Computed values

Crystal & Symmetry & System & Theory & Remark & Result \\
\hline
Hf$_{2}$Nb$_{2}$CN$_{3}$ & Pmmm & - & DFT-PBEsol & - & DOS near E$_{F}$ (about ±0.2 eV) 0.366 states/eV per atom; modulus of rigidity (Hill average) 179.3 GPa; Hill Young's modulus E$_{H}$ 448.2 GPa; Poisson's ratio ν$_{H}$ in the Hill approximation 0.250; speed of sound (longitudinal, polycrystalline) 6.938 km s⁻¹; shear sound speed (polycrystalline) 4.005 km s⁻¹ \\
VMoSi$_{4}$ & C2/m & on the lattice of TaMoSi4 & DFT-r2SCAN & - & DOS near E$_{F}$ (about ±0.2 eV) 0.360 states/eV per atom; free-carrier plasma energy averaged over all directions 3.497 eV; product of resistivity and electron mean free path, averaged over directions 17.66 10⁻¹⁶ Ω m² \\
ScNiPdIn & F-43m & - & DFT-r2SCAN & - & DOS near E$_{F}$ (about ±0.2 eV) 0.537 states/eV per atom; mean magnitude of the group velocity on the Fermi surface 5.792 10⁵ m/s \\
cubic ZrPt$_{3}$ & - & -1.5% biaxial strain in the (001) plane & MS-B86bl & - & DOS near E$_{F}$ (about ±0.2 eV) 0.115 states/eV per atom; energy difference ΔE with respect to the unstrained lattice 9.229 meV/atom; mean biaxial stress (tension positive) -6.329 GPa \\
Zn$_{8}$Al & I4/mmm & - & DFT-r2SCAN & - & DOS near E$_{F}$ (about ±0.2 eV) 0.272 states/eV per atom \\
IrIn$_{6}$ & P4/mmm & - & HISS & doubtful & DOS near E$_{F}$ (about ±0.2 eV) 0.408 states/eV per atom \\
MnGaSi & I4/mmm & - & DFT-HSE06 & - & DOS near E$_{F}$ (about ±0.2 eV) 0.207 states/eV per atom; modulus of rigidity (Hill average) 91.92 GPa; Hill Young's modulus E$_{H}$ 230.5 GPa; C$_{11}$ 295.4 GPa; C$_{12}$ 100.9 GPa; C$_{13}$ 74.40 GPa \\
W$_{2}$P & I4/mcm & - & TM & - & DOS near E$_{F}$ (about ±0.2 eV) 0.625 states/eV per atom \\
BaPtZn$_{2}$Si & I4mm & - & AM05 & - & DOS near E$_{F}$ (about ±0.2 eV) 0.424 states/eV per atom \\
La$_{4}$Ag$_{3}$Zn & P4/mmm & at 2 GPa & vdW-DF3-opt2 & - & DOS near E$_{F}$ (about ±0.2 eV) 1.021 states/eV per atom \\
CaLaN$_{4}$ & C2 & on the lattice of SrLaN4 & r²SCAN+SOC & - & DOS near E$_{F}$ (about ±0.2 eV) 0.505 states/eV per atom \\
La2Ni & I4/mcm & - & DFT (LDA) & - & DOS near E$_{F}$ (about ±0.2 eV) 1.054 states/eV per atom \\
CaZnPb & P6$_{3}$mc & at 0.5 GPa & PBEsol+D3(BJ) & - & DOS near E$_{F}$ (about ±0.2 eV) 0.124 states/eV per atom \\
Co$_{2}$AlGe$_{2}$ & P-3m1 & -1% biaxial strain in the (0001) plane & WC & - & DOS near E$_{F}$ (about ±0.2 eV) 0.363 states/eV per atom \\
ZnMnSn & P4/nmm & - & TM & not the ground state & DOS near E$_{F}$ (about ±0.2 eV) 0.640 states/eV per atom; spin polarization around the Fermi energy -26.48 %; maximum site-projected spin moment 3.236 μB \\
YCuZnAl$_{2}$ & I4mm & - & DFT-PBEsol & - & DOS near E$_{F}$ (about ±0.2 eV) 0.397 states/eV per atom; modulus of rigidity (Hill average) 52.86 GPa; Hill Young's modulus E$_{H}$ 134.0 GPa; C$_{11}$ 165.7 GPa; C$_{12}$ 43.01 GPa; C$_{13}$ 76.61 GPa \\